| crystal | symmetry | method | remark | net magnetic moment [μB/atom] |
|---|---|---|---|---|
| Ba7Ta16VO48 | P-31m, trigonal | r²SCANh | the magnetic order is undecided | 0.0 |